crystal  case  functional  bonded C–H distance [angstrom]  bonded C–O distance [angstrom]  bond distance R(C–C) [angstrom]  vertical distance above the highest heavy atom of the adsorbate-free surface [angstrom]
pristine Cu(111)  C atom (bonded to 2 H, O and C; one of 4 alike) of intact adsorbed Si(OEt)4, coverage 0.67 per nm²  r2SCAN+rVV10  1.10  1.45  1.51  3.1